{"compound": "C7H17NO2Si", "space_group": "P21", "method": "r²SCAN+rVV10", "conduction-band density-of-states effective mass [m_0]": 4.0, "electron effective density of states (Nc) at 300 K [cm⁻³]": 2e+20, "energy of the next conduction band above the lowest one [eV]": 0.01, "m_h* [m_0]": 19, "density of states effective mass of holes [m_0]": 12, "N_V (300 K) [cm⁻³]": 1e+21}
{"compound": "Ge1 W1 Zr1", "space_group": "Pnma", "method": "r²SCAN", "spectral reflectance R(λ) at 450 nm [%]": 48, "spectral reflectance R(λ) at 550 nm [%]": 51, "spectral reflectance R(λ) at 633 nm [%]": 50, "spectral reflectance R(λ) at 650 nm [%]": 51}
{"compound": "Au2 Pd9 Y1", "space_group": "P4/mmm", "method": "r²SCAN", "volume [Å³/atom]": 16.1}
{"compound": "Cr2 Ga1 S8 V2", "space_group": "Imm2", "method": "HSE06", "calculated E_g [eV]": 1.12}